DFT results

theta-Al2O3, Al vacancy, charge -2, spin 1/2, on the Al site with 4 O at a mean 1.77 Å, about Cs symmetry, nucleus: Al with 4 O at 1.75 to 1.80 Å, 3.13 Å from the atom with the most spin, mean of 2 alike / HSE06 hybrid DFT (remark: the isotropic part lacks core polarization) / ²⁷Al Fermi contact coupling A_iso -1.12 MHz / b(²⁷Al) = (A∥ − A_iso)/2 0.57 MHz
wurtzite AlN in P63mc, No. 186, Mg substitutional on Al, charge 0, spin 1/2, about C3v symmetry, nucleus: Al with 4 N at 1.89 to 1.90 Å, 2.87 Å from the atom with the most spin / DD-PBE0 on HSE06 geometries (remark: rough, as it's sensitive to the k-mesh; the isotropic part lacks core polarization) / ²⁷Al Fermi contact coupling A_iso 8.12 MHz / b(²⁷Al) = (A∥ − A_iso)/2 0.43 MHz
α-quartz SiO2 in P3221, No. 154, Al substitutional on Si neighboring a F substitutional on O, charge +1, spin 1/2, about C1 symmetry, nucleus: Al with 3 O at 1.65 to 1.72 Å and 1 F at 1.81 Å, part of the defect, 1.72 Å from the atom with the most spin / HSE06 hybrid DFT (remark: HSE06, which gave the structure, may spread the hole too far; the isotropic part lacks core polarization) / ²⁷Al Fermi contact coupling A_iso -37.9 MHz / b(²⁷Al) = (A∥ − A_iso)/2 0.96 MHz
wurtzite GaN, Al substitutional on Ga neighboring a native N interstitial, charge +1, spin 1, about Cs symmetry, nucleus: Al with 4 N at 1.85 to 1.90 Å, part of the defect, 2.69 Å from the atom with the most spin / PBEsol on HSE06 geometries (remark: the isotropic part lacks core polarization) / ²⁷Al Fermi contact coupling A_iso 29.7 MHz / b(²⁷Al) = (A∥ − A_iso)/2 4.26 MHz